DFT results

Calculations on GaNbO4 (C2/m) with r²SCAN yield a shear modulus of 67 GPa and a Young's modulus of 180 GPa.

Calculations on a (101) slab of Ti₄CN (Imma) with r²SCAN yield a surface energy of 2.33 J/m².

Calculations on GdIrSi₃ (I4mm) with Meep, on r2SCAN yield a contrast of the mask's dense lines of 94.1 % and a mask's difference in best focus between two pitches of 6.6 nm.

With r²SCAN, we obtain for Zr₂B (R3̄m) a spin polarisation of the current, negative for the minority spin of 0.00 %, a lowest plasma frequency of any direction of 2.46 eV, a highest plasma frequency of any direction of 4.15 eV, a resistivity times mean free path of 15.8 10⁻¹⁶ Ω m², a resistivity times mean free path, along the best axis of 12.6 10⁻¹⁶ Ω m² and a resistivity times mean free path, along the worst axis of 32.1 10⁻¹⁶ Ω m².

Calculations on the (101) surface of Sc3BO6 (Pnma) with r²SCAN yield a surface energy of 1.49 J/m².

Calculations on AlS (P63/mmc) (temperature: 300, carriers: holes, doping: 19) with r²SCAN yield a share of polar phonons in the pure crystal's scattering of holes at 300 K of 48 %, a rate at which polar phonons scatter holes in the pure crystal at 300 K of 28.5 per ps, a holes' deformation potential of 4.1 eV and an electronic permittivity, as AMSET was given it of 5.4.

With Boltzmann equation in the hybrid HSE06, we obtain for Ca₃TaN₃ (Cmcm) a share of the lattice thermal conductivity that is tunnelling between modes at 300 K by the Boltzmann equation in HSE06 of 5.02 %, a ratio of the best direction's lattice thermal conductivity to the worst's at 300 K by the Boltzmann equation in HSE06 of 1.39, a lattice thermal conductivity in its worst direction at 300 K by the Boltzmann equation in HSE06 of 4.57 W/(m K), a mean width of the phonons, as a share of their frequency, at 300 K by the Boltzmann equation in HSE06 of 2.06 % and a mean lattice thermal conductivity in HSE06 at 300 K of 5.45 W/(m K).

With Boltzmann equation in r2SCAN, we obtain for Ho₂C₂Te (C2/m) (temperature: 300) (remark: without scattering by electrons; metallic, and in good metals electrons carry most of the heat; the lattice part leaves out scattering by electrons, so may be too high) a mean lattice thermal conductivity in r2SCAN at 300 K of 6.71 W/(m K), a lattice thermal conductivity in its worst direction at 300 K by the Boltzmann equation in r2SCAN of 5.99 W/(m K) and a ratio of the best direction's lattice thermal conductivity to the worst's at 300 K by the Boltzmann equation in r2SCAN of 1.26.

Calculations on AgGaSnSe4 (I-4) with an optimally tuned hybrid (PBE-based) yield a tuned share of exact exchange at short range of 29.3 % and a spread of the Wannier function that it's tuned on of 2.42 Å².

With HSE, we obtain for Bi₃SbO₇ (Cmcm) (carriers: electrons) a least vertical distance from the electrons' band to the next, near its edge, in HSE06 without spin-orbit coupling, up to 5 eV of 0.00 eV.

With r²SCAN, we obtain for K₂ZnSi₂O₆ (C222₁) (remark: without LO-TO splitting) a highest zone-center phonon of 1042 cm⁻¹.

Calculations on ThZr₂Co₉ (R3̄m) with r²SCAN yield a theoretical band gap of 0.00 eV.

Calculations on a (130) slab of Sr₂CdAs₂ (Cmc2₁) with r²SCAN yield an ionization energy of 3.46 eV.

With r2SCAN+rVV10, we obtain for CdZnSeS (R3m) a density of 5.06 g/cm³, an energy above competing phases of 38 meV/atom and a cohesive energy of 3.01 eV/atom.

Calculations on Ba₂YGaTe₅ (Cmc2₁) with r²SCAN yield a magnetic moment of 0.00 μB per atom.

Calculations on Sb₄Te₂S (R3̄m) with vdW-DF-cx yield a magnetic moment of 0.00 μB per atom.